First-principles data

According to r²SCAN, a Ga dangling bond (backed by three N) with Mg in place of the Ga near the interface of Al2SiO5 on GaN(0001) (d = 0.8 Å into GaN, interface 1: Ga-polar GaN(0001)/Al₂SiO₅) (remark: one site in one model; not checked against measurements) has a passivation reaction energy (negative if exothermic) exchanging atoms with hcp Mg and α-Ga (Fermi level at mid-gap of GaN) of -1.03 eV.